Task: estimate the MEAM (force field) result for the (001) surface of Pt in Fm-3m (15.9 Å film).
Answer: surface energy 2.27 J/m²
When Pt (Fm-3m) is measured, the mean surface energy is 2.28 J/m² (polycrystal).

Q: What does PBEsol give for Ga5AlN6 in #8?
A: The lattice parameter a is 16.46 Å, the lattice parameter b is 3.170 Å and the c-axis length is 5.155 Å.

Task: estimate the PBEsol result for the point defect Hf_Nb in VTaNbC3 in #156 (on 1 of 4 sublattice sites) (remark: doubtful: the cells may differ in a second way, such as a distortion that only some of them made, so their differences needn't come from the stated change).
Answer: substitution energy -0.73 eV

Q: What does LDA give for a two-dimensional crystal of Ga2TeSe?
A: The calculated band gap is 1.28 eV.

Q: What does PBE give for a two-dimensional crystal of Bi2Sc3InSb2Te12 (remark: doubtful)?
A: The E_vac − E_VBM is 5.25 eV.

Task: estimate the r2SCANh result for ScAlN2 in #115 (remark: doubtful: it includes the strain energy of another functional's geometry).
Answer: mixing enthalpy with respect to F-43m AlN and F-43m ScN 115.8 meV/atom

Q: What does PBEsol give for the (100) surface of CsNa3O2 in C2/m (20.1 Å film)?
A: The surface energy is 0.24 J/m².

Task: estimate the PET-OMat-S (machine-learned potential) result for the (100) surface of CSi2 in Imm2 (6.4 Å film).
Answer: surface energy 1.65 J/m²

Q: What does HSE06 give for the (110) face of B3 AlAs (film 4.1 angstroms in thickness)?
A: The E_vac − E_VBM is 6.14 eV.
Experiment gives AlAs (F-43m) an ionisation energy of 6 eV.

Q: What does LDA give for a (010)-oriented slab of Ti2GaSi (~10 Å thick, indexed on the ordered crystal's axes)?
A: The calculated band gap is 0.00 eV.

Q: What does PBE give for the (110) face of MgTiCu2 in #123 (film 6.6 angstroms in thickness)?
A: The density of states within about 0.2 eV of the Fermi energy is 0.901 states/eV per atom and the maximum spin magnetic moment on a single atom is 0.624 Bohr magnetons.

Q: What does PBEsol give for a neutral Pt-on-Li antisite in NaLiPt4 in F-43m (24-atom cell)?
A: The density of states within about 0.4 eV of the Fermi energy is 0.565 states/eV per atom.

Q: What does PET-MAD-S 1.6 (machine-learned potential) give for TaSnS2Se2 in Pm (remark: doubtful: it includes the strain energy of another functional's geometry)?
A: The ΔHf is -0.73 eV per atom.

Q: What does PET-MAD-S 1.6 (machine-learned potential) give for the (100) surface of CuTiGe in Cmcm (7.5 Å film)?
A: The surface energy is 1.88 J/m².

Task: estimate the RPBE result for the (10-10) face of hexagonal close-packed Ru (film 18.8 angstroms in thickness).
Answer: E_vac − EF 4.34 eV
Measurements on it find a work function of 4.6 eV (single crystal, (10-10) face, recommended from several methods).

Q: What does LDA give for HfTe2 in #164?
A: The density of states within about 0.4 eV of the Fermi energy is 0.285 states/eV per atom.

Task: estimate the PBEsol result for the neutral point defect V_Ru (next to 8 Al, 1 Cu and 5 Ru) in RuCuAl2 in #38 (24-site supercell).
Answer: density of states within about 0.4 eV of the Fermi energy 0.327 states/eV per atom

Q: What does r2SCAN give for SnSi9 in #8?
A: The lattice parameter a is 13.00 Å, the lattice parameter b is 3.920 Å and the c-axis length is 9.610 Å.

Q: What does r2SCAN+D3(BJ) give for a two-dimensional crystal of In2SeS in #186 (1-layer-thick film)?
A: The calculated lowest direct bandgap is 2.260 eV.

Q: What does PBEsol give for Co substituting for Ag in AgIn3 in P63/mmc (1 in 6)?
A: The density of states within about 0.4 eV of the Fermi energy is 0.477 states/eV per atom.

Q: What does HSE06@PBE give for the point defect Ga_Al in AlBN2 in #160 (on 1 of 7 sublattice sites)?
A: The calculated largest energy gap near the Fermi level is 4.514 eV and the calculated highest occupied to lowest unoccupied eigenvalue gap is 4.514 eV.

Q: What does PBEsol give for the (110) face of orthorhombic tridymite (SiO2) in #20 (film 13.1 angstroms in thickness)?
A: The conduction band minimum below the vacuum level is 4.83 eV.
In the lab, SiO2 (amorphous) shows an electron affinity of 0.9 eV (300 K, approximate).

Q: What does PBEsol give for the point defect Cd_Ga (site 1 of 8) in In2Ga8As5Sb5 in #1 (on 1 of 16 sublattice sites)?
A: The lattice parameter a is 4.210 Å, the lattice parameter b is 7.364 Å, the c-axis length is 17.50 Å, the avg. dopant–NN distance (4 neighbors) is 2.703 Å and the relative variation of the volume per atom is 0.644 %.

Task: estimate the PBEsol+D3(BJ) result for Cd substituting for Li in Na3LiI4 in P-43m (1 in 4).
Answer: total magnetic moment per cell 1 Bohr magnetons and maximum spin magnetic moment on a single atom 0.440 Bohr magnetons

Task: estimate the PBE result for the (010) face of HfTiN2 in #12 (film 7.7 angstroms in thickness).
Answer: E_vac − EF 3.33 eV

Q: What does AM05 give for Zn5S2Se2Te in #119?
A: The effective mass of electrons is 0.12 m0.

Task: estimate the PBEsol result for the (110) face of Heusler ScCu2In (film 4.5 angstroms in thickness).
Answer: average distance from each atom to its closest neighbor 2.658 Å, slab thickness between the outermost nuclei 2.285 Å and minimum nearest-neighbour distance 2.635 Å

Q: What does MACE-MPA-0 (machine-learned potential) give for the (11-20) surface of 1H-CaAlSi in P-6m2 (4.2 Å film)?
A: The surface energy is 0.96 J/m².

Task: estimate the PBEsol result for the point defect Zn_Cu in hcp Cu in #194 (6.25% Zn-doped, under -1.2% (0001) epitaxial strain).
Answer: lattice parameter a 2.501 Å

Q: What does MEAM (force field) give for FeCo2Ni2 in #139?
A: The c44 is 147.7 GPa, the isotropic Poisson ratio (VRH) is 0.328, the polycrystalline P-wave velocity is 6.206 km/s, the speed of sound (shear waves, polycrystal) is 3.140 km/s and the θD from elastic constants is 468.1 K.

Q: What does PBEsol give for the (11-20) surface of MnCo in P-6m2 (7.3 Å film) (remark: doubtful)?
A: The density of states within about 0.2 eV of the Fermi energy is 1.379 states/eV per atom, the spin polarisation near the Fermi level is -3.35 % and the maximum spin magnetic moment on a single atom is 3.405 Bohr magnetons.

Q: What does PBE give for a two-dimensional crystal of LuTe3?
A: The calculated band gap is 0.00 eV.